Calculations on the mean spectrum of 32 random O atoms in InGaZnO4 quenched into the amorphous state at 270 K ps⁻¹ (defect-free, 1 eV broadening, energy scale calibrated to ZnO's measured peak) with r2SCAN with a full core hole (remark: not checked against measurements; a learned potential made the glass) yield a cross-section at the top of the only O K-edge NEXAFS peak of 0.92 Mb.
Calculations on tetragonal P42/nmc ZrO2 with Si substituting 9.38% of the cations (stress-free, one quasi-random Zr29Si3O64 cell) with HSE06 (remark: not checked against measurements; the tetragonal cell is distorted, and is tetragonal only on average; the cell is held, and may deform if free) yield a direction-averaged optical permittivity of 4.56.
With rev-vdW-DF2, we obtain for the band of the rock of CH3 bonded to Si (mixed with the antisymmetric Si-C stretch of CH3 bonded to Si; the 3rd highest in wavenumber of 3 such; 3 modes per cell) at the reacting site after the step Si-H* + SiMe3Cl → Si-SiMe3* + HCl on H/Si(100)-(2×1) at 1 ML coverage (one H on each dimerized Si) (1.2 nm² cell) (remark: the product may have lower forms) a harmonic freq. (intensity-weighted avg.) of 674 cm^-1.
With HSE06, we obtain for Zr-site Hf in free-standing 1T-ZrS2 single layer (remark: the defect holds the carrier little better than the perfect sheet does; such values missed their lab check) a transition level ε(0/2+) measured from the VBM of -0.06 eV, a transition level ε(0/2+) measured down from the CBM of 2.11 eV and a (+2/0) charge transition level relative to the vacuum level of -7.17 eV.
Calculations on V_O in amorphous In-Ga-Zn-O (In:Ga:Zn = 1:3:6 at. ratio) (154-atom sample no. 6) with DD-PBE0 (remark: a learned potential made the glass; not checked against measurements; corrected for the glass's own relaxation) yield a percolation threshold energy for long-range hopping above the most stable site, charge state +2 of 1.33 eV.
Calculations on e + TaO(NH2)2 → NH2 + TaO(NH2)+ + 2e (dissociative ionization, gas phase) with ωB97M-V//ωB97X-D3(BJ) (remark: not checked against measurements) yield a thermodynamic threshold energy at 0 K of 11.89 eV.
With harmonic transition-state theory on optB88-vdW//rev-vdW-DF2, we obtain for the dissociation of adsorbed CH3C(N)NH2 into adsorbed CH3C(N)NH and H on Co(0001) (remark: the same calculation in rev-vdW-DF2 missed its lab check on barriers) a 200 °C forward rate constant, log10(k/s⁻¹) of 2.8, a 300 °C forward rate constant, log10(k/s⁻¹) of 4.4, a 400 °C forward rate constant, log10(k/s⁻¹) of 5.6 and a common logarithm of the rate constant of the back reaction in s⁻¹ per site, at 300 °C and unit coverages of 4.2.
Calculations on Rh adatom on a free-standing 1T-PtSe2 monolayer containing a single top-layer Se vacancy with rev-vdW-DF2 on r2SCAN+rVV10 geometries (remark: not checked against measurements; from below, a trap on the path costs more to leave) yield a top-to-bottom penetration barrier (E_b) from the as-landed adsorbed state of 1.99 eV and a penetration barrier from below, relative to the landing site of 0.92 eV.
With PBE0-D3(BJ), we obtain for the gas-phase reaction W(CO)5(PEt3) → W(CO)5 + PEt3 a R(W-P_LG) in the reactant, LG = leaving group of 2.506 Å, a sum of Wiberg-Mayer bond orders to the leaving ligand of 0.49, a relaxed force constant of the dissociating bond of 148 N/m, a sum of Bader atomic charges over the leaving ligand in the reactant of 0.18 e and a bond snapping energy (electronic, unrelaxed fragments) of 260 kJ/mol.
With rev-vdW-DF2, we obtain for pseudomorphic nickel on rhodium (110) (remark: the same calculation in r2SCAN+rVV10 missed its lab check on wetting) a ΔE per atom for adding monolayer 1 from unstrained bulk metal (< 0 for wetting) of -0.10 eV, a layer-resolved formation energy per atom, ML 2, relative to unstrained bulk metal of 0.21 eV, a first-monolayer wetting energy per unit area relative to the bulk metal (negative = wetting) of -0.16 J/m2 and a first-monolayer subsurface energy relative to the surface overlayer, per atom (negative if burial is favoured) of 0.31 eV.
With PBEsol, we obtain for a 3-atom Ti cluster on a θ-TaN(0001) slab whose next N plane is replaced entirely by NH (lowest form found, including any reaction with the surface) (remark: it reacts with the surface, and a lower structure may well be missing; an idealized termination) a minimum Ti–Ti distance within the cluster of 2.88 Å, a d_min to surface H of 1.78 Å, a Bader charge transfer from the cluster to the support (positive when the cluster loses electrons) of 5.24 e, a net spin magnetization of the cluster by Hirshfeld partitioning of 0.0 Bohr magnetons and an energy to detach the cluster from the support with its shape held frozen (positive if bound) of 18.69 eV.
With rev-vdW-DF2//r2SCAN+rVV10, we obtain for the reaction MoO2(acac)2 → C10H13MoO6* + H* (by C-H scission; MoO2(acac)2 = bis(acetylacetonato)dioxomolybdenum) at a full inhibitor layer of acetylacetone (enol) (bound by Hacac → C5H7O2* + ½ H2; 3.3 per nm²) on pristine Mo(110) (1.54 nm² cell) (remark: not checked against measurements; a product has no bond to the surface, and might desorb) a ΔE, separated reactants → adsorbed products of -0.29 eV.
Calculations on the gas-phase electron-impact dissociative ionization SbOCl2 + e⁻ → O⁺ + SbCl2 + 2e⁻ with ωB97M-V//ωB97X-D3(BJ) (remark: not checked against measurements) yield a thermodynamic threshold energy at 0 K of 16.72 eV.
Calculations on an unsupported (010) nanosheet comprising 7 cationic layers of m-Hf0.5Zr0.5O2 (P21/c) (Hf and Zr in alternate planes, bare) with r2SCAN+rVV10 (remark: the same calculation in HSE06 missed its lab check; the k-mesh can miss a band edge) yield an E_vac − E_VBM(bulk) averaged over both surfaces of 8.16 eV.
Calculations on interstitial Cr (Cr_{i}) in orthorhombic germanium selenide with r2SCAN+rVV10 (remark: a lower state may be missing) yield an unpaired electron count at charge +2 of 4, an unpaired electron count at charge +1 of 5, an unpaired electron count at charge 0 of 4, a μ_Cr in the PAW sphere at defect charge state q = +2 of 3.26 Bohr magnetons, a μ_Cr in the PAW sphere at defect charge state q = +1 of 3.49 Bohr magnetons and a μ_Cr in the PAW sphere at defect charge state q = 0 of 3.16 Bohr magnetons.
Calculations on an O vacancy in amorphous In-Ga-Zn oxide (In:Ga:Zn = 1:2:1) (171-atom sample no. 5) with HSE06 + transition-state theory with r2SCAN prefactors (remark: a learned potential made the glass; not checked against measurements; corrected for the glass's own relaxation) yield a log₁₀(D / cm² s⁻¹) at 100 °C for E_F = E_CBM, including trapping at q = 0 of -29.3, a log₁₀(D / cm² s⁻¹) at 200 °C for E_F = E_CBM, including trapping at q = 0 of -23.2, a log₁₀(D / cm² s⁻¹) at 300 °C for E_F = E_CBM, including trapping at q = 0 of -19.2 and a log₁₀(D / cm² s⁻¹) at 400 °C for E_F = E_CBM, including trapping at q = 0 of -16.4.
Calculations on substitutional Ru on the Y site (Ru_{Y}) in YAl3N4 (space group Cm) (an ordered alloy) with HSE06 yield a 0–0 transition energy for hole capture starting from charge state 0 of 2.14 eV, a lattice reorganization energy λ (h⁺ capture, initial q = 0) of 0.65 eV, a mean energy of the phonons coupled to hole capture by a centre of charge 0 of 76 meV, a lower-bound Huang-Rhys factor for capture of a hole by the defect with charge 0 of 8.5, a crossing-point barrier for nonradiative multiphonon hole capture by the center in charge state 0 of 0.84 eV and an E_em (radiative h⁺ capture, initial charge 0) of 1.48 eV.
With transition-state theory on optB88-vdW//r2SCAN+rVV10, we obtain for tetrakis(dimethylamido)hafnium adsorbed on a full inhibitor layer of benzaldehyde (bound by benzaldehyde → C7H5O* + ½ H2; 2.5 per nm²), less one molecule per cell, on pristine Ru(0001) (1.57 nm² cell) (remark: not checked against measurements; the inhibitors move aside, over an unknown barrier; with estimated vibrations) a log10(k_des/s⁻¹) for molecular desorption at 150 °C of 10.4 and a log10(k_des/s⁻¹) for molecular desorption at 250 °C of 13.0.
Calculations on Y-substituted polar orthorhombic ZrO2 with Y on 6.25% of cation sites and 1.56% of the O sites vacant to compensate it ((001) film at 0% biaxial strain, one quasi-random Zr30Y2O63 cell, uniform polarization reversal with the polar and spacer layers swapping roles) with HSE06 on r2SCAN+rVV10 geometries (remark: not checked against measurements) yield a barrier height for polarization switching of 32.4 meV per formula unit.
With r2SCAN+rVV10, we obtain for an isolated TiO2(101) slab of 4 cation layers cleaved from bulk anatase (I41/amd) (2×1 cell, with 1 H2O taken up on each face per 39 Å² cell) (remark: not checked against measurements; sensitive to the arrangement of H; the k-mesh can miss a band edge) an average bulk-based EA of the two surfaces of 4.65 eV.
With r2SCAN+rVV10//rev-vdW-DF2, we obtain for the reaction CH3OH* → CH3* + OH* on Al/Ni-terminated NiAl(110) (remark: the same calculation in rev-vdW-DF2 missed its lab check; a structure isn't fully relaxed) a forward barrier E_a,fwd, referenced to the adsorbed reactant of 1.24 eV and a saddle-point energy with respect to the gaseous reactant of 0.43 eV.
Calculations on [AlBr(CH3CH(CH2)CH3)3] adsorbed on Al3Ta(110) terminated by a layer of Al atoms with r2SCAN+rVV10//rev-vdW-DF2 (remark: the same calculation in rev-vdW-DF2 missed its lab check) yield an E_form using solid Al and HBr, CH4 and H2 gases as references of 5.76 eV.
With r2SCAN-D4//ωB97X-D3(BJ), we obtain for the gas-phase ligand exchange Al(N(CH3)2)3 + Al(CH3)3 → Al(N(CH3)2)2(CH3) + Al(N(CH3)2)(CH3)2 (remark: not checked against measurements) a Δ_rH(298 K) of -19.1 kJ/mol.
Calculations on interstitial Mo (Mo_{i}) in GeSi3 (space group P-4m2) (an ordered alloy, in the growth that favours it most, with chemical potentials relative to the elements of -1.41 eV for Mo) with r2SCAN with HSE06 band edges (remark: a lower state may be missing; not converged with the cell's size; not checked against measurements) yield a ΔE_f(q = -1) with the Fermi energy at the VBM of 5.12 eV.
Calculations on wurtzite-structure Ga0.75Sc0.25N with 16.7% of its cation sites occupied by Al (stress-free, one quasi-random Ga28Sc12Al8N48 cell, uniform polarization reversal through the layered hexagonal structure) with r²SCAN yield a half the switched polarization along c of 120.5 μC/cm².
Calculations on the gas-phase reaction TiF4(NHMe2) → TiF4 + HNMe2 with a collision-limit estimate on CCSD(T)//PBE0-D3(BJ) (remark: not checked against measurements) yield a maximum possible log10 k∞ at 200 °C, k∞ in s⁻¹ of 6.8, a maximum possible log10 k∞ at 300 °C, k∞ in s⁻¹ of 8.7 and a maximum possible log10 k∞ at 400 °C, k∞ in s⁻¹ of 10.1.
Calculations on the Zr–Cl bond in gas-phase ZrCl with r2SCAN-D4//ωB97X-D3(BJ) (remark: not checked against measurements; a ground state's spin is unsure; an atom's spin-orbit lowering may be too small) yield a 0 K bond dissociation energy of 5.09 eV.
With r2SCAN+rVV10 with PBEsol's Born charges and ε∞, we obtain for perovskite SrHfO3:Mg,La (1 Mg_Hf + 2 La_Sr per 8 f.u.) (lowest arrangement found, stress-free, space group P1, pseudocubic axes a ≤ b ≤ c, single domain at 0 K and fixed strain) (remark: not checked against measurements) a large-signal permittivity along a over ±1 MV/cm of 26.6, an electric-field-induced polarisation at 1 MV/cm along the stiffer of the ±a directions of 2.27 μC/cm², an energy storage density at 1 MV/cm along the a axis, in the stiffer sense of 1.12 J/cm³, a ΔP_a at E = 1 MV/cm (softer polarity) of 2.27 μC/cm² and an ESD at 1 MV/cm along a (softer bias polarity) of 1.14 J/cm³.
With r2SCAN+rVV10, we obtain for a loss peak (mostly the O-H stretch of OH bonded to Hf) in the infrared difference spectrum (after less before, reacting groups only, field normal to the surface, 20 cm-1 line width) of the step O-H* + HfBr4 → O-HfBr3* + HBr on hydroxylated (-111)-oriented monoclinic HfO2 surface with 2.3 × 10¹⁴ terminal and 2.3 × 10¹⁴ bridging OH per cm² (1.3 nm² cell) (remark: not checked against measurements; the product may have lower forms) an IR int. loss (normalized per cell, height-matched single line) of 13 km/mol.
Calculations on HfOsGe (space group P-62m) (r2SCAN structure) with LAK + Boltzmann transport with a constant mean free path (remark: the same calculation in r2SCAN missed its lab check; a component's sign depends on the scattering that is assumed; so anisotropic that a polycrystal's value can lie far from the mean) yield a weak-field ordinary Hall coefficient at 295 K with the magnetic field along the a axis of -1.38 ×10⁻¹⁰ m³/C, a weak-field ordinary Hall constant at 295 K for a c-axis field (positive if hole-like) of -21.5 ×10⁻¹⁰ m³/C and an ordinary ⟨R_H⟩ (295 K, B → 0, orientation average) of -8.07 ×10⁻¹⁰ m³/C.
Calculations on the gas-phase electron-impact dissociative ionization SiCl(OH) + e⁻ → Cl⁺ + Si(OH) + 2e⁻ with PBE0-D3(BJ)//ωB97X-D3(BJ) (remark: not checked against measurements) yield a thermodynamic threshold energy at 0 K of 17.56 eV.
With DD-RSH-CAM, we obtain for Re on In's site in bixbyite In2O3 (space group Ia-3) (on the 24d site with 6 O neighbours at a mean 2.19 Å) (remark: a lower state may be missing) an emission linewidth at 300 K for hole capture by the +2 charge state of 0.72 eV.